Calculated properties

1. short-circuited Pt(111)/Hf0.5Zr0.5O2(001)/Pt(111) capacitor with a polar Pca2_1 film, 8 cation planes thick, ordered alloy, fcc Pt strained to fit the film, abrupt single-domain model, polarization counted from cubic fluorite, polarized from bottom to top, with one O moved from the film's outermost layer into the electrode at the top interface, one per 53 Å², neutral cell: r²SCAN+rVV10 (remark: not checked against measurements; the electrode is strained by up to 5.7%; an unfinished lab check has two electrodes in the wrong order) film-to-electrode O transfer energy ΔE 3.90 eV
2. amorphous Ga-Zn-O with Ga:Zn = 1:2, Zn atom (bonded to 5 O; 3.25 Å from the defect) at interstitial H (charge -1; as H on metal; nearest metals Zn at 1.6 Å, Zn at 1.7 Å, Zn at 2.9 Å, Ga at 3.0 Å and Zn at 3.2 Å): r2SCAN (remark: not checked against measurements; a learned potential made the glass; usually not the lowest form at this charge; without the cell's charged background, about 0.2 eV higher per unit of positive charge; with the core hole its sign may differ) initial-state chemical shift of the Zn 1s binding energy from its mean in the defect-free film -0.04 eV, ΔE_B(Zn 1s, initial state) with respect to the same site in the defect-free cell -0.04 eV
3. Pt_4 cluster supported on a WSe2 monolayer, adsorption only, no surface reaction: rev-vdW-DF2 (remark: the same calculation in r2SCAN+rVV10 missed its lab check) energy of the heaped or upright form less the flat-lying form -1.41 eV
4. a-InGaZnO (In:Ga:Zn = 1:3:2), O atom (bonded to 2 Ga and 1 Zn; 2.58 Å from the defect) at an O vacancy (charge 0; the missing O was bonded to 2 Ga and 1 Zn; nearest metals Ga at 1.5 Å, Ga at 1.8 Å, Zn at 2.7 Å, Ga at 3.4 Å and Zn at 3.5 Å): LAK on r²SCAN geometries (remark: such values missed their lab check; a learned potential made the glass) ¹⁷O NMR quadrupolar coupling parameter C_Q 4.46 MHz
5. amorphous AlOF (a-AlOF), ligand transfer F* + SiCl4 → Cl* + SiFCl3, which hands Cl to a top Al atom (originally bonded to 4 F and 2 O), simulation cell with a 1.39 nm² cross-section parallel to the surface: transition-state theory on HSE06-D3(BJ)//r²SCAN+rVV10 (remark: r2SCAN+rVV10 missed its lab check on barriers; a lower path may exist; one site of one small amorphous model; the starting site has a lower form) log10 of the rate of passing over the activation barrier in s⁻¹ per available site, gas reactant at 1 Torr, 150 °C -7.4, log10 of the rate of passing over the activation barrier in s⁻¹ per available site, gas reactant at 1 Torr, 250 °C -5.8, log10 of the rate of passing over the activation barrier in s⁻¹ per available site, gas reactant at 1 Torr, 350 °C -4.8, common logarithm of the elementary-step rate constant in s⁻¹ at 150 °C, referenced to the adsorbed state -2.9, common logarithm of the elementary-step rate constant in s⁻¹ at 250 °C, referenced to the adsorbed state -0.2, common logarithm of the elementary-step rate constant in s⁻¹ at 350 °C, referenced to the adsorbed state 1.7
6. SrRu2P2 [I4/mmm, tetragonal], relaxed using the r2SCAN functional: HSE06 + Boltzmann transport with a constant mean free path (remark: the same calculation in r2SCAN missed its lab check) ordinary Hall coefficient R_0 at 295 K in a weak field parallel to a (negative for electron-like carriers) 4.76 ×10⁻¹⁰ m³/C, ordinary weak-field Hall coefficient at 295 K with the field along the c axis (negative for electron-like carriers) -6.85 ×10⁻¹⁰ m³/C, orientation-averaged normal Hall coefficient at 295 K (low field, negative for n-type conduction) 0.890 ×10⁻¹⁰ m³/C
7. gas-phase ion-pair formation e⁻ + BEtCl2 → BEtCl⁺ + Cl⁻ + e⁻: CCSD(T)//ωB97X-D3(BJ) (remark: not checked against measurements) thermodynamic energy threshold E_thr at 0 K 8.27 eV
8. bare Ru(0001), C atom (in C2H5Zn; bonded to 2 H, C and Zn) of the adsorbed product of the step ZnEt2 → ZnEt* + Et*, coverage 0.99 per nm²: r²SCAN on r²SCAN+rVV10 geometries (remark: the product may have lower forms; a charge-transfer final state, so the main line may lie higher) Bader charge on C in the core-hole state, including the charge of the hole -1.12 e, Bader electron gain ΔN of the adsorbate in response to core ionization (overestimates the transferred charge) 0.67
9. isolated Al atom on defective free-standing ML 1H-MoTe2 (one V_Te, upper Te sublayer), adatom arriving from the upper side, at its relaxed position, 62-atom periodic layer: r²SCAN+rVV10 top filled electronic level, measured from the vacuum level on the side where the atom sits -5.00 eV, absolute LUMO level on the vacuum scale, atom side -4.59 eV
10. CHOH* → HCO* + H* on C49 TiSi2(021) (Si-terminated, a < c < b setting): rev-vdW-DF2 oxygen-hydrogen distance in the activated complex (bond being broken) 1.28 angstrom, magnitude of the TS imaginary frequency with the slab atoms held fixed 1261 1/cm, Bader charge on the adsorbate in the transition state (net) -1.33 e, ZPE correction to E_a,fwd -0.20 eV
11. clean strained Si(001)-(2×1), ε_∥ = −1.5%, reaction Ga (adatom) + Si (top layer) → Ga (top layer) + Si (adatom) (incorporation of an adatom), cell cross-section 2.29 nm² parallel to the surface: rev-vdW-DF2//r²SCAN+rVV10 (remark: not checked against measurements) incorporation energy, with negative values meaning that incorporation is favored 0.31 eV
12. layered hexagonal Al0.67Sc0.33N with Hf donors on 18.8% of the cation sublattice and compensating metal-site vacancies on 6.25% of it, flat layers imposed, fully relaxed, single Al20Sc16Hf9N48 SQS: LDA (remark: the same calculation in HSE06 missed its lab check) calculated bandgap energy (counting any defect levels) 1.2 eV